Computed values

According to DD-RSH-CAM, Asᵢ in greenockite (cadmium sulphide) (remark: this charge state isn't settled) has a shortest As–S separation, defect charge +3 of 2.30 angstrom, a shortest As–S separation, defect charge +1 of 2.27 angstrom, a shortest As–S separation, defect charge 0 of 2.23 angstrom and a shortest As–S separation, defect charge -1 of 2.27 angstrom.